First-principles data

1. RuCu [No. 156]: r2SCAN+rVV10 (remark: doubtful: it includes the strain energy of another functional's geometry) energy of formation 0.25 eV/atom
2. GST (Ge2Sb2Te5) [No. 8]: r2SCAN meta-GGA energy of formation -0.04 eV/atom; vs measured: Ge2Sb2Te5 (layered tetradymite-like, P-3m1): formation enthalpy = -96.16 kJ/mol (298 K, silver-saturated, extrapolated from 455-505 K, EMF of galvanic cells)